DFT results

We ran LAK on r²SCAN geometries on an O atom (bonded to 4 In at 2.08 to 2.37 Å) in amorphous InZnO_x (In/Zn = 2/1) (non-defective cell, melt-quench realization 3) (remark: such values missed their lab check; a learned potential made the glass) and found that its oxygen-17 quadrupolar coupling C_Q is -2.24 MHz.
We ran HSE06 on r²SCAN geometries on an O atom (bonded to 2 In, 1 Ga and 1 Zn; to 2 In and 1 Ga without the defect; 2.79 Å from the defect) at an O vacancy with one H 3.0 Å away (charge -1; as H on metal; the missing O was bonded to 1 In, 1 Ga and 1 Zn; the metals nearest to the vacant site are Zn at 1.6 Å, In at 2.0 Å, Ga at 2.5 Å, Zn at 3.1 Å and Zn at 3.5 Å) in a-InGaZnO4 model prepared by cooling at 270 K/ps (remark: such values missed their lab check; a learned potential made the glass; it may ionize in a larger cell; metals trap two of the electrons, and in HSE06 such forms are almost never as stable as charge +1; includes a lasting rearrangement of the glass) and found that its oxygen-17 quadrupolar coupling C_Q is 4.04 MHz.
We ran r2SCAN on an O atom (bonded to 4 In; 3.95 Å from the defect) at an O vacancy holding two H (charge +2; as one H on metal and a hydroxyl; the missing O was bonded to 2 In and 2 Ga; nearest metals Ga at 1.8 Å, In at 2.4 Å, Ga at 2.4 Å, In at 2.4 Å and Ga at 3.4 Å) in amorphous InGaO_x (In/Ga = 3/1) (remark: such values missed their lab check; a learned potential made the glass) and found that its oxygen-17 quadrupolar coupling C_Q is -2.35 MHz and its quadrupolar asymmetry is 0.09.
We ran HSE06 on r²SCAN geometries on an O atom (neighbours Ga at 1.97 Å (which has 4 O), Ga at 2.10 Å (5 O), In at 2.12 Å (6 O), In at 2.23 Å (7 O); 1.89 Å from the defect) at an O vacancy (charge +2; the missing O was bonded to 2 In and 1 Ga; nearest metals Ga at 2.0 Å, In at 2.3 Å, In at 2.5 Å, Ga at 2.7 Å and In at 3.0 Å) in amorphous In-Ga oxide (In:Ga = 2:1) (remark: such values missed their lab check; a learned potential made the glass) and found that its oxygen-17 quadrupolar coupling C_Q is 1.74 MHz and its quadrupolar asymmetry is 0.70.
When an O atom (bonded to 4 In; 3.26 Å from the defect) at interstitial H (charge -1; as a hydroxyl; nearest metals Ga at 2.6 Å, Ga at 2.6 Å, In at 2.6 Å, Ga at 2.6 Å and In at 2.7 Å) in amorphous In-Ga-Zn oxide (In:Ga:Zn = 3:2:1) is calculated with LAK on r²SCAN geometries (remark: such values missed their lab check; a learned potential made the glass; it may ionize in a larger cell; metals trap two of the electrons, and in HSE06 such forms are almost never as stable as charge +1), the oxygen-17 quadrupolar coupling C_Q is 1.53 MHz.
When an O atom (bonded to 3 In and 1 Ga at 1.82 to 2.39 Å) in In-Ga-Zn oxide (amorphous, 3:1:1 metal atomic ratio) (non-defective cell, melt-quench realization 8) is calculated with r²SCAN with semicore states (remark: such values missed their lab check; a learned potential made the glass), the oxygen-17 quadrupolar coupling C_Q is -2.38 MHz.
We ran HSE06 on r²SCAN geometries on an O atom (bonded to 1 Ga and 3 Zn; 2.72 Å from the defect) at interstitial H (charge -1; as H on metal; nearest metals Zn at 1.7 Å, Zn at 1.7 Å, Zn at 2.6 Å, Ga at 2.7 Å and Zn at 2.7 Å) in amorphous Ga-Zn oxide (Ga:Zn = 1:2) (remark: such values missed their lab check; a learned potential made the glass; usually not the lowest form at this charge) and found that its oxygen-17 quadrupolar coupling C_Q is 2.08 MHz.
When an O atom (bonded to 1 In and 2 Ga; 3.63 Å from the defect) at an O vacancy holding one H (charge -1; as H on metal; the missing O was bonded to 1 In and 2 Ga; nearest metals Ga at 1.3 Å, Ga at 1.8 Å, In at 2.4 Å, Ga at 3.1 Å and Ga at 3.6 Å) in amorphous InGaO_x (In/Ga = 1/5) is calculated with r2SCAN (remark: such values missed their lab check; a learned potential made the glass; the structure isn't a minimum in HSE06; it may ionize in a larger cell; metals trap two of the electrons, and in HSE06 such forms are almost never as stable as charge +1), the oxygen-17 quadrupolar coupling C_Q is 4.76 MHz and the quadrupolar asymmetry is 0.41.
We ran HSE06 on r²SCAN geometries on an O atom (bonded to 1 In and 2 Ga; 3.64 Å from the defect) at interstitial H (charge -1; as a hydroxyl; nearest metals Ga at 2.4 Å, Ga at 2.4 Å, Ga at 2.5 Å, In at 2.6 Å and Ga at 2.8 Å) in In-Ga-Zn oxide (amorphous, 1:4:1 metal atomic ratio) (remark: such values missed their lab check; a learned potential made the glass; metals trap two of the electrons, and in HSE06 such forms are almost never as stable as charge +1; includes a lasting rearrangement of the glass) and found that its oxygen-17 quadrupolar coupling C_Q is 5.96 MHz.
When an O atom (bonded to 3 In and 1 Ga; 2.95 Å from the defect) at an O vacancy holding one H (charge +1; as H on metal; the missing O was bonded to 1 In and 2 Ga; nearest metals Ga at 1.9 Å, In at 2.3 Å, Ga at 2.5 Å, Ga at 2.8 Å and Ga at 3.5 Å) in amorphous In-Ga oxide (In:Ga = 1:2) is calculated with LAK on r²SCAN geometries (remark: such values missed their lab check; a learned potential made the glass), the oxygen-17 quadrupolar coupling C_Q is -1.45 MHz.
When an O atom (neighbours Ga at 1.85 Å (which has 4 O), Zn at 1.93 Å (4 O), In at 2.12 Å (4 O); 2.63 Å from the defect) at an O vacancy (charge +2; the missing O was bonded to 2 Ga; nearest metals Ga at 1.6 Å, Ga at 2.7 Å, Zn at 2.8 Å, Ga at 3.1 Å and In at 3.5 Å) in In-Ga-Zn oxide (amorphous, 1:3:2 metal atomic ratio) is calculated with r2SCAN (remark: such values missed their lab check; a learned potential made the glass; includes a lasting rearrangement of the glass), the oxygen-17 quadrupolar coupling C_Q is 6.05 MHz and the quadrupolar asymmetry is 0.12.
When an O atom (bonded to 2 Ga and 1 Zn at 1.84 to 2.01 Å) in amorphous GaZnO_x (Ga/Zn = 2/1) (non-defective cell, melt-quench realization 7) is calculated with r²SCAN with semicore states (remark: such values missed their lab check; a learned potential made the glass), the oxygen-17 quadrupolar coupling C_Q is 5.58 MHz.
When an O atom (bonded to 2 In and 2 Zn; 3.26 Å from the defect) at an O vacancy holding one H (charge -1; as H on metal; the missing O was bonded to 4 In; nearest metals In at 1.8 Å, In at 1.9 Å, In at 2.1 Å, In at 2.8 Å and Ga at 3.7 Å) in In-Ga-Zn oxide (amorphous, 5:1:3 metal atomic ratio) is calculated with r2SCAN (remark: such values missed their lab check; a learned potential made the glass; it may ionize in a larger cell; metals trap two of the electrons, and in HSE06 such forms are almost never as stable as charge +1), the oxygen-17 quadrupolar coupling C_Q is 2.60 MHz and the quadrupolar asymmetry is 0.83.
When an O atom (bonded to 3 In and 1 Zn; to 3 In without the defect; 3.10 Å from the defect) at interstitial H (charge -1; as a hydroxyl; nearest metals Zn at 2.5 Å, Zn at 2.6 Å, In at 2.8 Å, Ga at 3.0 Å and In at 3.2 Å) in In-Ga-Zn oxide (amorphous, 2:1:3 metal atomic ratio) is calculated with LAK on r²SCAN geometries (remark: such values missed their lab check; a learned potential made the glass; it may ionize in a larger cell; metals trap two of the electrons, and in HSE06 such forms are almost never as stable as charge +1; includes a lasting rearrangement of the glass; the sign means little, as η is near 1), the oxygen-17 quadrupolar coupling C_Q is 2.16 MHz.
We ran LAK on r²SCAN geometries on an O atom (bonded to 1 Ga and 3 Zn; 3.64 Å from the defect) at interstitial H (charge -1; as a hydroxyl; nearest metals Zn at 2.4 Å, Zn at 2.4 Å, Zn at 2.6 Å, Zn at 2.7 Å and Zn at 3.2 Å) in amorphous GaZnO_x (Ga/Zn = 1/1) (remark: such values missed their lab check; a learned potential made the glass; metals trap two of the electrons; includes a lasting rearrangement of the glass; the sign means little, as η is near 1) and found that its oxygen-17 quadrupolar coupling C_Q is 2.26 MHz.
When an O atom (bonded to 3 Ga; 2.47 Å from the defect) at an O vacancy (charge +2; the missing O was bonded to 3 Ga; nearest metals Ga at 2.3 Å, Ga at 2.3 Å, Ga at 2.9 Å, Ga at 3.0 Å and Zn at 3.3 Å) in amorphous GaZnO_x (Ga/Zn = 5/1) is calculated with r2SCAN (remark: such values missed their lab check; a learned potential made the glass; includes a lasting rearrangement of the glass), the oxygen-17 quadrupolar coupling C_Q is 5.80 MHz and the quadrupolar asymmetry is 0.31.
We ran LAK on r²SCAN geometries on an O atom (bonded to 4 In; 3.19 Å from the defect) at interstitial H (charge +1; as a hydroxyl; nearest metals In at 2.6 Å, In at 2.7 Å, In at 2.8 Å, In at 2.9 Å and In at 3.1 Å) in amorphous In-Zn oxide (In:Zn = 5:1) (remark: such values missed their lab check; a learned potential made the glass) and found that its oxygen-17 quadrupolar coupling C_Q is 2.10 MHz.
When an O atom (bonded to 1 In and 3 Zn at 1.94 to 2.17 Å) in amorphous InZnO_x (In/Zn = 1/5) (non-defective cell, melt-quench realization 5) is calculated with r²SCAN with semicore states (remark: such values missed their lab check; a learned potential made the glass), the oxygen-17 quadrupolar coupling C_Q is 1.94 MHz.
When an O atom (bonded to 2 Ga and 2 Zn at 1.87 to 2.13 Å) in In-Ga-Zn oxide (amorphous, 1:3:6 metal atomic ratio) (non-defective cell, melt-quench realization 6) is calculated with r²SCAN with semicore states (remark: such values missed their lab check; a learned potential made the glass), the oxygen-17 quadrupolar coupling C_Q is 4.51 MHz.
We ran r2SCAN on an O atom (bonded to 2 In and 1 Ga; 2.69 Å from the defect) at interstitial H (charge -1; as a hydroxyl; nearest metals Ga at 2.4 Å, Ga at 2.5 Å, In at 2.6 Å, Ga at 2.7 Å and In at 2.9 Å) in amorphous In-Ga-Zn oxide (In:Ga:Zn = 2:3:1) (remark: such values missed their lab check; a learned potential made the glass; it may ionize in a larger cell; metals trap two of the electrons, and in HSE06 such forms are almost never as stable as charge +1) and found that its oxygen-17 quadrupolar coupling C_Q is 5.33 MHz and its quadrupolar asymmetry is 0.59.
We ran LAK on r²SCAN geometries on an O atom (bonded to 2 Ga and 1 Zn; 3.39 Å from the defect) at an O vacancy (charge +2; the missing O was bonded to 1 In, 1 Ga and 2 Zn; nearest metals Ga at 2.5 Å, In at 2.6 Å, Zn at 2.6 Å, Zn at 3.4 Å and Ga at 3.5 Å) in In-Ga-Zn oxide (amorphous, 1:2:1 metal atomic ratio) (remark: such values missed their lab check; a learned potential made the glass) and found that its oxygen-17 quadrupolar coupling C_Q is 5.55 MHz.
We ran LAK on r²SCAN geometries on an O atom (bonded to 1 Ga and 3 Zn; 3.40 Å from the defect) at an O vacancy holding one H (charge -1; as H on metal; the missing O was bonded to 2 In and 2 Zn; nearest metals In at 2.0 Å, Zn at 2.0 Å, In at 2.1 Å, Zn at 2.3 Å and Ga at 3.4 Å) in In-Ga-Zn oxide (amorphous, 2:1:2 metal atomic ratio) (remark: such values missed their lab check; a learned potential made the glass; it may ionize in a larger cell; metals trap two of the electrons, and in HSE06 such forms are almost never as stable as charge +1) and found that its oxygen-17 quadrupolar coupling C_Q is -1.46 MHz.
We ran LAK on r²SCAN geometries on an O atom (bonded to 2 In and 2 Zn; 2.99 Å from the defect) at an O vacancy holding one H (charge -1; as H on metal; the missing O was bonded to 2 In and 2 Zn; nearest metals In at 1.7 Å, In at 2.1 Å, Zn at 2.3 Å, Zn at 2.3 Å and In at 3.2 Å) in In-Ga-Zn oxide (amorphous, 4:2:3 metal atomic ratio) (remark: such values missed their lab check; a learned potential made the glass; metals trap two of the electrons, and in HSE06 such forms are almost never as stable as charge +1) and found that its oxygen-17 quadrupolar coupling C_Q is -0.81 MHz.
We ran LAK on r²SCAN geometries on an O atom (bonded to 1 In and 2 Ga; 2.96 Å from the defect) at an O vacancy holding one H (charge +1; as H on metal; the missing O was bonded to 1 In and 2 Ga; nearest metals Ga at 1.9 Å, In at 2.3 Å, Ga at 2.8 Å, In at 3.5 Å and In at 3.6 Å) in amorphous InGaO_x (In/Ga = 1/1) (remark: such values missed their lab check; a learned potential made the glass) and found that its oxygen-17 quadrupolar coupling C_Q is 3.44 MHz.